According to LDA, rutile-type TiO2 (C2/c film in (111) orientation, strained toward MoO2 by 50% of the lattice mismatch, ideal rutile axes labeled so that a ≤ b, one domain, fixed lattice vectors, T = 0 K) (remark: the same calculation in r2SCAN+rVV10 missed its lab check; undoped rutile TiO2 comes out much too soft) has a minimum eigenvalue of the total (electronic + ionic) dielectric tensor of 103, an intermediate principal static relative permittivity of 106 and a largest principal zero-frequency dielectric constant of 262.
According to r²SCAN+rVV10, an antiparallel bilayer of HfSe2 midway between AbC AcB and AbC BaC stacking (under a vertical pressure of 8 GPa, sites lettered from the bottom, anions in capitals) (remark: not checked against measurements) has an energy (enthalpy) measured from the AbC AcB registry of 60.04 meV per unit cell and a vertical separation between the closest atomic planes of neighboring layers of 2.706 Å.